Simulation summary

hybrid DFT (HSE06) gives trigonal Rb$_{3}$NaCu$_{2}$F$_{9}$ in P-3m1 a calculated electronic band gap of 1.0 eV.

r2SCAN+rVV10 gives monoclinic C$_{10}$H$_{18}$N$_{2}$O$_{6}$Zn$_{2}$ in P2$_{1}$/c a ΔH$_{f}$ of -0.5 eV per atom.

r2SCAN + spin-orbit coupling gives cubic MnFe$_{7}$ in Im-3m an orbital moment μ$_{L}$ of Mn for spins parallel to the a axis of -0.008 μB.

DFT (r2SCAN) predicts that Y2ScCu3Ga4 in P-4m2 has a real part of the dielectric function at 633 nm of -7.0 and an imaginary relative permittivity (2nk) at 633 nm of 20.

r2SCAN+rVV10 gives CaSc4Te6 in Cmcm a number of electrons in occupied 3d states per Sc atom of 1.8, an E$_{F}$-referenced center of mass of the occupied Sc 3d partial DOS of -3.03 eV, a number of electrons in occupied 5s states per Te atom of 1.8, an E$_{F}$-referenced center of mass of the occupied Te 5s partial DOS of -12.11 eV, a number of electrons in occupied 5p states per Te atom of 4.8 and an E$_{F}$-referenced center of mass of the occupied Te 5p partial DOS of -3.72 eV.

r2SCAN shifted to the HSE06 gap gives cubic Cs$_{2}$RbIrO$_{6}$ in Fm-3m a refractive index n (λ → ∞) of 2.40, an optical dielectric constant of 5.76, an optical constant n at 589 nm of 2.71, a direct absorption onset at α = 1 μm⁻¹ of 1.81 eV, a calculated onset–gap separation (E$_{onset}$ − E$_{gap}$) of 0.25 eV and a direct absorption onset at α = 10 μm⁻¹ of 2.06 eV.

DFT (r2SCAN) predicts that rhombohedral LiSr$_{3}$SbO$_{6}$ in R-3c has a mean Li Bader volume of 3.5 Å3, a mean Sr Bader volume of 16.6 Å3, a mean Sb Bader volume of 8.7 Å3 and a mean O Bader volume of 15.5 Å3.

DFT (r2SCAN) gives trigonal CaVSbO$_{6}$ in P-31c a ⟨q$_{Bader}$⟩(Ca) of 1.68 e, a ⟨q$_{Bader}$⟩(V) of 2.39 e, a ⟨q$_{Bader}$⟩(Sb) of 3.07 e and a ⟨q$_{Bader}$⟩(O) of -1.19 e.

DFT (r2SCAN) gives tetragonal Sr$_{8}$Sc in I4/mmm a shortest Sr–Sr distance of 3.88 Å and a shortest Sr–Sc bond length of 3.99 Å.

DFT (r2SCAN) gives tetragonal SrMg$_{2}$In$_{9}$ in P4/mmm a ρλ figure of merit along the worst transport axis of 14.5 ×10⁻¹⁶ Ω m².

r2SCAN+U shifted to the HSE06 gap gives hexagonal Cs$_{3}$Fe$_{2}$F$_{9}$ in P6$_{3}$/mmc an ordinary index n$_{o}$ at 589 nm (E ⊥ c) of 1.55 and a c-axis refractive index at 589 nm of 1.53.

r2SCAN+rVV10 predicts that orthorhombic SbN$_{2}$F$_{5}$ in Immm has a band gap pressure coefficient of -42.9 meV/GPa, a calculated ∂E$_{g}$/∂(ln V) of 0.42 eV, a calculated dE_g^dir/d ln V of -0.09 eV and a K of 9.7 GPa.